First-principles data

According to PBE, AgBiCr2O8 [I-4] (strained +5.4% in shear between [100] and [001]) has a theoretical direct band gap of 1.285 eV.
At the HSE06@PBE level, Sr3Hf2SnO9 [P4/mmm] (strained +5.4% in shear between [110] and [001]) shows a theoretical direct band gap of 4.655 eV.
According to HSE06@PBE, CaSe2 [I4/mmm] has a theoretical direct band gap of 1.097 eV.
According to PBEsol, zinc telluride [P6_422] has a theoretical direct band gap of 0.453 eV. Measurements on ZnTe (cubic, F-43m) find a band gap of 2.26 eV (300 K).
According to GW (G0W0@PBE), 2H-tin disulfide has a theoretical direct band gap of 2.425 eV. In experiments on SnS2 (P-3m1), the smallest direct gap is 2.88 eV (CdI2 type, single crystal, forbidden direct transitions, optical absorption).
At the PBEsol level, CdSnSi2O7 [C2] (+1.5% biaxial strain in the (001) plane, other dimensions held) shows a theoretical direct band gap of 2.283 eV.
According to PBEsol, AlBN2 [P3m1] has a theoretical direct band gap of 4.882 eV.
At the r2SCAN level, TiGeO4 [R-3m] (same cell size and shape as SnGeO4) shows a theoretical direct band gap of 3.980 eV.
At the HSE06 level, In3ScO6 [R3] (ε_biax = -2.25% in the (0001) plane) shows a theoretical direct band gap of 3.952 eV.
According to B3LYP, AgBiCl4 [C2/m] has a theoretical direct band gap of 2.850 eV.
According to HSE06@PBE, magnesium sulfide [F-43m] (uniaxial strain ε = +0.75% along [111]) has a theoretical direct band gap of 4.422 eV.
According to HSE06, La2TiN2S2 [P-6m2] (same cell size and shape as La2ZrN2S2) has a theoretical direct band gap of 0.604 eV.